Q: What does HSE06 hybrid DFT give for the (100) surface of TiW2NbO8 (Cmmm) (10.1 Å film)?
A: The density of electronic states g(E) within roughly 0.2 eV on either side of the Fermi level is 0.142 states/eV per atom.

Task: estimate the AM05 result for orthorhombic WPt3 intermetallic (Pmmn, #59).
Answer: density of electronic states g(E) within roughly 0.2 eV on either side of the Fermi level 0.624 states/eV per atom

Q: What does r2SCAN meta-GGA give for Ir substituting for Co (site 2 of 4) in Co4Si5 (P21/m) (1 in 16)?
A: The substitutional energy is -0.86 eV.

Q: What does r²SCAN+rVV10 give for the (11-20) surface plane of rhombohedral barium rhenium fluoride (BaReF6) (R-3m, #166) (film thickness 3.7 Å)?
A: The VBM depth below vacuum is 5.68 eV.

Task: estimate the r2SCAN meta-GGA result for a Rh substitutional on Hf (15-fold site) in hexagonal hafnium silicide (Hf5Si3) (P63/mcm, #193) (substituted fraction x = 1/20).
Answer: a-axis lattice constant 7.840 Å, lattice parameter c 5.478 Å, average nearest-neighbor distance at the 15-coordinate dopant site 3.142 Å and lattice volume change on a per-atom basis -1.071 %

Q: What does DSH give for tetragonal Cs2HfBr5I (I4mm, #107)?
A: The calculated energy band gap is 5.06 eV.

Q: What does PET-OMat-S (machine-learned potential) give for the (10-10) surface plane of trigonal IrCo intermetallic (P-3m1, #164) (film thickness 6.9 Å)?
A: The E_surf is 2.27 J m⁻².

Q: What does r²SCAN+rVV10 give for the (11-20) surface plane of trigonal SrCoAsO6 (P312, #149) (film thickness 7.3 Å)?
A: The E_surf is 0.97 J m⁻².

Task: estimate the GGA-PBEsol result for NiAgCu2 (I4/mmm).
Answer: density of electronic states g(E) within roughly 0.4 eV on either side of the Fermi level 0.651 states/eV per atom

Q: What does MGGAC give for cubic palladium thallium chloride (PdTl2Cl6) (Fm-3m, #225)?
A: The harmonic average of the effective mass of holes over crystal directions is 1.480 m_e.

Task: estimate the DD-r²SCANH result for rhombohedral ordered Mg0.5Hg0.5S (R-3m, #166).
Answer: calculated largest eigenvalue gap in the neighborhood of the Fermi level 2.886 eV and calculated gap between the highest occupied and lowest unoccupied levels 2.886 eV

Q: What does MACE-MPA-0+D3(BJ) (machine-learned potential) give for a neutral Se vacancy defect (site 6 of 6) in a sheet of Hf3ZrS2Se6 (36 atoms per supercell, pure elements as reference)?
A: The defect formation energy is 2.73 eV.